Calculated properties

| crystal | space group | case | theory | result |
|---|---|---|---|---|
| Ca1 Cu1 Mg1 | P31m | Pt at the Cu position (next to 3 Ca and 6 Mg), 1 out of 18 | MACE-MPA-0 (machine-learned potential) | substitution energy E_sub -2.08 eV |
| TiHf2NbO8 | Cmmm | neutral O vacancy (next to 2 Hf and 1 Nb), 24-atom cell | r²SCAN+D3(BJ) | net μ_spin per cell 2 Bohr magnetons |